Within DFT-r2SCAN, Ca6MgZn (#139) is found to have a Zn 3d electron count per atom (filled states) of 10 and a mean energy of the filled zinc 3d states measured from the Fermi level of -7.00 eV. Within DFT-r2SCAN, Mn2CoAu (#123) is found to have a maximum integrated spin magnetization within an atomic sphere of 3.79 μB.